{"compound": "non-crystalline SiO2 with 4.1 surface OH groups per square nanometer", "system": "reaction O-H* + TaCl5 → O-TaCl4* + HCl at a full inhibitor layer of (dimethylamino)trimethylsilane (bound by SiMe3(NMe2) + H* → SiC3H9* + C2H7N; 2.8 per nm²), 1.45 nm² surface unit cell, gas-phase pressure of 10 Pa", "method": "transition-state theory on r2SCAN+rVV10", "remark": "not checked against measurements; one patch of a glass that a learned potential made; the slab has a lower form; with estimated vibrations", "log10(r_net / s⁻¹) per site at 250 °C, competing reactions neglected": -14.1, "log10(r_net / s⁻¹) per site at 400 °C, competing reactions neglected": -10.7, "log10(r_net / s⁻¹) per site at 550 °C, competing reactions neglected": -8.4}